Simulation summary

## surface formed by adsorbing 0.9 O per nm² on clean NiSi(010) (Miller indices in the Pnma cell whose shortest axis is b), 1.13 nm^2 surface supercell
r²SCAN+rVV10 results
remark: a rebuilt layer, which a real surface needn't reach; the starting surface has a lower form
broken backbonds per supercell: 8

## F-covered α-quartz SiO2(0001) (9.7 F nm⁻²) with 4.2 HF nm⁻² adsorbed, 1.44 nm^2 surface supercell
r²SCAN+rVV10 results
remark: a rebuilt layer, which a real surface needn't reach
broken backbonds per supercell: 3

## initially bare anatase TiO2(001) surface at an adsorbed HBr coverage of 10.9 nm⁻², 1.28 nm^2 surface supercell
r²SCAN+rVV10 results
remark: a lower structure may exist; a rebuilt layer, which a real surface needn't reach; the starting surface has a lower form
broken backbonds per supercell: 13

## Ge(111), each top Ge atom capped by one H, after adsorption of 1.6 HCl nm⁻², 1.25 nm^2 surface supercell
r²SCAN+rVV10 results
remark: a rebuilt layer, which a real surface needn't reach
broken backbonds per supercell: 1

## SrO-ended tetragonal SrTiO3(001) after HF adsorption at 14.9 per nm² on the bare surface, 1.21 nm^2 surface supercell
r²SCAN+rVV10 results
remark: a rebuilt layer, which a real surface needn't reach
broken backbonds per supercell: 40

## initially unpassivated iridium (111) surface with oxygen adsorbed to an areal density of 11.8 atoms/nm², 0.76 nm^2 surface supercell
r²SCAN+rVV10 results
remark: a rebuilt layer, which a real surface needn't reach
broken backbonds per supercell: 5

## rearranged form of bare monoclinic ZrO2(001), after replacing 8.4 O per nm² by S, 1.07 nm^2 surface supercell
r²SCAN+rVV10 results
remark: a rebuilt layer, which a real surface needn't reach
broken backbonds per supercell: 2

## rearranged fluorinated hex-La2O3(0001) carrying F and 5.0 adsorbed HF per nm², 1.20 nm^2 surface supercell
r²SCAN+rVV10 results
remark: a rebuilt layer, which a real surface needn't reach
broken backbonds per supercell: 12